DFT results

At the r2SCAN+rVV10 level, the reaction Si-O + H2S → Si-SH + H-O of one molecule with one Si-O bond in a-SiOCN (11 at.% H, Si40O40N18C10H14 supercell) (at one 1.61 Å bond picked as typical, with the attacked Si bonded to 2 O, 1 N and 1 C, and the leaving O to 2 Si at an angle of 152° to the bond, with the molecule beside it, before it reacts) (remark: the glass is a bond-switching model) shows a leaving-group distance d(Si–O_lg) at the attacked Si of 1.62 Å, a r(Si_attacked–S_molecule) of 3.49 Å, a S–H distance (S from the molecule, H the transferred atom) of 1.33 Å and an O(leaving)–H(transferred) distance of 3.10 Å.
According to r2SCAN+rVV10, the reaction Si-O + H2 → Si-H + H-O of one molecule with one Si-O bond in amorphous Si40O70 (SiOₓ, x = 1.75) (at one 1.61 Å bond picked as typical, with the attacked Si bonded to 4 O, and the leaving O to 2 Si at an angle of 123° to the bond, with the molecule beside it, before it reacts) (remark: the glass is a bond-switching model) has a leaving-group distance d(Si–O_lg) at the attacked Si of 1.61 Å, a distance from the molecule-derived attacking H to the attacked Si site of 3.88 Å, an internuclear distance r between the attacking and transferred H atoms of the molecule of 0.74 Å and an O(leaving)–H(transferred) distance of 3.09 Å.
At the r2SCAN+rVV10 level, the reaction Si-O + HCl → Si-Cl + H-O of one molecule with one Si-O bond in amorphous Al2SiO5 network (at one 1.57 Å bond picked for a low transition state, with the attacked Si bonded to 4 O, and the leaving O to 1 Si and 1 Al at an angle of 134° to the bond, with the molecule beside it, before it reacts) (remark: a learned potential made the glass; other bonds change too) shows a leaving-group distance d(Si–O_lg) at the attacked Si of 1.60 Å, a r(Si_attacked–Cl_molecule) of 3.52 Å, a Cl–H distance (Cl from the molecule, H the transferred atom) of 1.35 Å and an O(leaving)–H(transferred) distance of 1.48 Å.
At the r2SCAN+rVV10 level, the reaction Si-O + H2S → Si-SH + H-O of one molecule with one Si-O bond in amorphous La2Si2O7 network (at one 1.66 Å bond picked as typical, with the attacked Si bonded to 4 O, and the leaving O to 2 Si at an angle of 118° to the bond, in the product) (remark: a learned potential made the glass; other bonds change too) shows a leaving-group distance d(Si–O_lg) at the attacked Si of 3.73 Å, a r(Si_attacked–S_molecule) of 2.17 Å, a S–H distance (S from the molecule, H the transferred atom) of 1.97 Å and an O(leaving)–H(transferred) distance of 0.99 Å.
At the r2SCAN+rVV10 level, the reaction Si-O + HCl → Si-Cl + H-O of one molecule with one Si-O bond in amorphous Si44O66 (SiOₓ, x = 1.5) (at one 1.66 Å bond picked for a low transition state, with the attacked Si bonded to 3 O and 1 Si, and the leaving O to 2 Si at an angle of 121° to the bond, with the molecule beside it, before it reacts) (remark: the glass is a bond-switching model) shows a leaving-group distance d(Si–O_lg) at the attacked Si of 1.68 Å, a r(Si_attacked–Cl_molecule) of 3.46 Å, a Cl–H distance (Cl from the molecule, H the transferred atom) of 1.31 Å and an O(leaving)–H(transferred) distance of 1.78 Å.
At the r2SCAN+rVV10 level, the reaction Si-O + HCl → Si-Cl + H-O of one molecule with one Si-O bond in densified glassy SiO2 (at one 1.62 Å bond picked as typical, with the attacked Si bonded to 4 O, and the leaving O to 2 Si at an angle of 139° to the bond, in the product) (remark: the glass is a bond-switching model; the attacked bond doesn't fully break) shows a leaving-group distance d(Si–O_lg) at the attacked Si of 1.80 Å, a r(Si_attacked–Cl_molecule) of 2.19 Å, a Cl–H distance (Cl from the molecule, H the transferred atom) of 2.58 Å and an O(leaving)–H(transferred) distance of 1.01 Å.
According to r2SCAN+rVV10, the reaction Si-O + NH3 → Si-NH2 + H-O of one molecule with one Si-O bond in BSG (Si30B8O72, B:Si = 4:15) (at one 1.62 Å bond picked for a low transition state, with the attacked Si bonded to 4 O, and the leaving O to 1 B and 1 Si at an angle of 126° to the bond, in the product) (remark: the glass is a bond-switching model; other bonds change too) has a leaving-group distance d(Si–O_lg) at the attacked Si of 3.39 Å, a r(Si_attacked–N_molecule) of 1.70 Å, a N–H distance (N from the molecule, H the transferred atom) of 2.99 Å and an O(leaving)–H(transferred) distance of 0.97 Å.